formula  symmetry  system  theory  remark  result
C₅Mo₂TiW₂  P3m1  -  hybrid DFT (HSE06)  -  density of states within about 0.2 eV of the Fermi energy 0.240 states/eV per atom; electron spin polarization in an energy window around EF 26.27 %; largest single-site spin moment (m_max) 0.354 μB
Ge₂SnTa  Pmc2₁  -  HSE12  without LO-TO splitting  top zone-centre optical mode 257 cm⁻¹
In2SnPb  I-4m2  +1% uniaxial strain along [010]  DFT (r2SCAN)  -  calculated bandgap 0.00 eV
Cl₃NaZn  Cmc2₁  -  DFT-LDA  -  calculated lowest direct band-gap energy E_dir 3.675 eV
Hg₂MgS₃  Cmc2₁  -  DFT (r2SCAN)  -  reciprocal of the direction-averaged inverse hole effective mass 0.397 m0
BaMgSe₂  Cmcm  -  hybrid DFT (HSE06)  -  calculated bandgap 2.84 eV
barium gallate  C2  -  hybrid DFT (HSE06)  -  average electron effective mass 0.38 m0
ordered Hg₀.₆Zn₀.₄Te  I-4m2  uniaxially strained by +2.4% along [001]  Stillinger-Weber (force field)  -  strain-induced change in total energy 2.032 meV per atom; σ (uniaxial, tension positive) 0.873 GPa